compound & space group & system & functional & result \\
\hline
orthorhombic TiNiSi & - & uniaxially strained by +3% along [010] & MACE-MPA-0 (machine-learned potential) & total energy per atom referenced to zero strain 5.019 meV per atom; stress along the uniaxial loading direction (positive for tension) 4.035 GPa \\
monoclinic Cu2CdSnO4 & C2/m & (001) in-plane biaxial strain of +2%, no out-of-plane cell relaxation & MACE-MPA-0+D3(BJ) (machine-learned potential) & total energy per atom referenced to zero strain 9.647 meV per atom; direction-averaged in-plane stress σ_ip (positive for tension) 5.171 GPa \\
orthorhombic Y3Ni2GeSi & Pbcm & - & DFT-PBE & cell parameter a 5.522 Å; unit cell dimension b 7.789 Å; length of lattice vector c 12.59 Å \\
monoclinic In2GeSiO7 & Cm & +0.75% (100) biaxial strain & DFT-PBE & cell volume per atom 13 Å³/atom \\